{"formula": "HfTa3N6", "sg": "P21/m", "xc": "DFT-r2SCAN", "modulus of rigidity [GPa]": 178, "Young's modulus [GPa]": 452}